Calculated properties

formula	space group	case	functional	result
Ba3Zn3N4	Cm	NM calculation	r2SCAN meta-GGA	ρ_calc 5.36 g/cm^3; cohesion energy 3.34 eV atom⁻¹
Gd2MgO4	P-3m1	-	r2SCAN meta-GGA	volume 13.5 Å³ per atom
Li6BeI8	Fm-3m	-	r2SCAN meta-GGA	volume 28.1 Å³ per atom
HfNb2O5	P-1	-	r2SCAN meta-GGA	volume 14.1 Å³ per atom
Ca2Bi2(PO4)3Cl	P1	-	r2SCAN+rVV10	ρ_calc 4.82 g/cm^3; cohesion energy 5.29 eV atom⁻¹
AgSe2	Pnnm	NM calculation	r2SCAN+rVV10	calculated band-gap energy 0.00 eV
NbAl2C3	R-3m	-	r2SCAN+rVV10	volume 11.8 Å³ per atom
CrRu3Si4	R3	-	r2SCAN meta-GGA	bulk modulus 219 GPa